GaPtCoTi [I-4m2, #119], (100) surface plane, d_slab = 7.7 Å
functional: SCAN+rVV10
remark: doubtful: it includes the strain energy of another functional's geometry
surface energy per unit area: 2.7 J/m^2

TiVMo2N4 [P3m1], (11-20) surface, 4.2 Å film
functional: MACE-MPA-0 (machine-learned potential)
surface energy per unit area: 1.9 J/m^2

RhAgRb₂Cl₆ [Fm-3m, #225], (110) surface plane, d_slab = 10.5 Å
functional: vdW-DF
remark: doubtful: it includes the strain energy of another functional's geometry
surface energy per unit area: 0.4 J/m^2

NiMo₂W₃ [Amm2, #38], (010) surface plane, d_slab = 6.4 Å
functional: HISS
remark: doubtful: it includes the strain energy of another functional's geometry
surface energy per unit area: 3.6 J/m^2

Sn₄In₂PdSr₂ [I4/mmm, #139], (101) surface plane, d_slab = 11.4 Å
functional: HSE
remark: doubtful: it includes the strain energy of another functional's geometry
surface energy per unit area: 0.5 J/m^2

Zr₂Hf₂CN [Cmmm, #65], (100) surface plane, d_slab = 7.5 Å
functional: HSE
remark: doubtful: it includes the strain energy of another functional's geometry
surface energy per unit area: 2.2 J/m^2

alpha-rhombohedral B, (10-11) surface plane, d_slab = 12.0 Å
functional: GGA-PBEsol
surface energy per unit area: 2.6 J/m^2

alpha-quartz GeO₂, (10-11) surface plane, d_slab = 6.9 Å
functional: HISS
remark: doubtful: it includes the strain energy of another functional's geometry
surface energy per unit area: 1.4 J/m^2

NiRh₃ [Pm-3m, #221], (111) surface plane, d_slab = 4.3 Å
functional: r²SCAN
remark: doubtful: it includes the strain energy of another functional's geometry
surface energy per unit area: 2.0 J/m^2

Sc₂As [P4/nmm, #129], (001) surface plane, d_slab = 14.8 Å
functional: HSE
remark: doubtful: it includes the strain energy of another functional's geometry
surface energy per unit area: 1.2 J/m^2

Ni₂Pd₅ [I4/mmm, #139], (100) surface plane, d_slab = 6.7 Å
functional: DFT-LDA
remark: doubtful: it includes the strain energy of another functional's geometry
surface energy per unit area: 2.4 J/m^2

Ti₃Hf₂Ge₄ [P2₁/c, #14], (010) surface plane, d_slab = 6.8 Å
functional: GGA-PBEsol
surface energy per unit area: 2.3 J/m^2

GaBaLiP₂ [C2/m, #12], (100) surface plane, d_slab = 16.2 Å
functional: PET-OMAD-S+D3(BJ) (machine-learned potential)
surface energy per unit area: 1.2 J/m^2

Zn₄TiZr₅ [P4/mmm, #123], (110) surface plane, d_slab = 9.2 Å
functional: r2SCAN+rVV10
surface energy per unit area: 1.9 J/m^2

Zr₆C₂N [P4₂/mnm, #136], (001) surface plane, d_slab = 10.0 Å
functional: PET-OMAD-S (machine-learned potential)
surface energy per unit area: 2.5 J/m^2

ZrO₂ [C2/m, #12], (010) surface plane, d_slab = 10.4 Å
functional: SevenNet-0+D3(BJ) (machine-learned potential)
surface energy per unit area: 1.6 J/m^2
lab value: ZrO2 (amorphous): mean surface energy = 0.5 J/m² (surface in air, drop solution calorimetry)

Al₃PtCo₂ [P4/mmm, #123], (101) surface plane, d_slab = 10.7 Å
functional: r²SCAN
surface energy per unit area: 2.5 J/m^2

BiAgSr₂ [Fm-3m, #225], (110) surface plane, d_slab = 8.4 Å
functional: r²SCAN
surface energy per unit area: 0.5 J/m^2

WCo5Al4 [P4/mmm], (110) surface, 3.9 Å film
functional: GGA-PBEsol
surface energy per unit area: 2.6 J/m^2

AlGa₂ScO₆ [C2/c, #15], (001) surface plane, d_slab = 5.2 Å
functional: HSE
surface energy per unit area: 1.1 J/m^2

HgSbAs [R3m, #160], (11-20) surface plane, d_slab = 9.7 Å
functional: GGA-PBEsol
surface energy per unit area: 0.3 J/m^2

RuNi4Al5 [P4/m], (101) surface, 10.7 Å film
functional: r²SCAN
remark: doubtful: it includes the strain energy of another functional's geometry
surface energy per unit area: 2.4 J/m^2

BiInSe₂ [R3m, #160], (11-20) surface plane, d_slab = 8.4 Å
functional: r²SCAN
surface energy per unit area: 0.3 J/m^2

CsO4Br [I41/amd], (001) surface, 7.4 Å film
functional: r2SCAN+D3(BJ)
surface energy per unit area: 0.2 J/m^2

PdScY [Pnma, #62], (001) surface plane, d_slab = 8.3 Å
functional: MACE-MPA-0 (machine-learned potential)
surface energy per unit area: 1.0 J/m^2

GaB₂P₃ [Imm2, #44], (100) surface plane, d_slab = 10.1 Å
functional: HSE
surface energy per unit area: 1.2 J/m^2

Zn₂Ca₂SrSi₂ [R-3m, #166], (11-20) surface plane, d_slab = 8.3 Å
functional: HSE
remark: doubtful: it includes the strain energy of another functional's geometry
surface energy per unit area: 0.9 J/m^2

GaCu₂Ti₃ [P4/mmm, #123], (110) surface plane, d_slab = 5.9 Å
functional: GGA-PBEsol
surface energy per unit area: 1.9 J/m^2

CoPSe [Pbca, #61], (001) surface plane, d_slab = 11.1 Å
functional: WC
remark: doubtful: it includes the strain energy of another functional's geometry
surface energy per unit area: 0.9 J/m^2

CrIr3 [P63/mmc], (0001) surface, 8.5 Å film
functional: GGA-PBEsol
surface energy per unit area: 2.9 J/m^2

Ba₅P₄ [Cmce, #64], (001) surface plane, d_slab = 8.3 Å
functional: HSE
surface energy per unit area: 0.4 J/m^2

Al₃V₂ [P4/m, #83], (100) surface plane, d_slab = 9.0 Å
functional: SevenNet-l3i5 (machine-learned potential)
surface energy per unit area: 2.1 J/m^2